Y2SiS (I41/amd), (001) surface | r2SCAN | work function: 3.80 eV
orthorhombic MnPd2 (0 0 1) (#62) | r2SCAN | work function: 4.21 eV
L12 MnNi3 (1 1 1) | r2SCAN | work function: 4.67 eV
Mo2Be3B2 (C2/m), (11-2) surface | r2SCAN | work function: 4.83 eV
tetragonal YZrRu2 (1 1 2) (#123) | PBEsol | work function: 3.58 eV
tetragonal Dy5Zn3 (0 0 1) (#140) | r2SCAN | work function: 3.86 eV
monoclinic Mg6AgIn3 (3 1 -1) (#11) | r2SCAN | work function: 3.85 eV
orthorhombic Mn6Co5Ge (1 0 0) (#44) | r2SCAN | work function: 4.53 eV
monoclinic La3Pt8Ga3 (1 1 2) (#12) | r2SCAN+rVV10 | work function: 3.97 eV
Nb3Pd (Cmmm), (113) surface | r2SCAN | work function: 4.30 eV
Sc4AsSe3 (Pmmm), (102) surface | r2SCAN+rVV10 | work function: 3.19 eV
BaOsGa3 (Pm-3m), (100) surface | PBEsol | work function: 2.89 eV